crystal	space group	case	functional	B0 [GPa]	experimental value
W₂MoC₃	P-6m2	-	DFT-PBEsol	397	-
NaAuTe	P63/mmc	-	DFT-PBEsol	36	-
sphalerite ZnTe	-	-0.5% equibiaxial strain in (001)	DFT-PBEsol	53	unstrained ZnTe (zincblende, F-43m): bulk modulus = 51 GPa
ordered Cs₀.₅Rb₀.₅F	P4/mmm	-	PET-OMAD-S (machine-learned potential)	26	-
AlBP2	P3m1	-	DFT-PBEsol	108	-
B2 LuZn	Pm-3m	-	PET-OMAD-S (machine-learned potential)	74	-
AlNbC2	P-6m2	-	DFT-r2SCAN	228	-
Na	Im-3m	started as bcc	DFT (LDA)	9	bulk modulus = 6.3 GPa (bcc)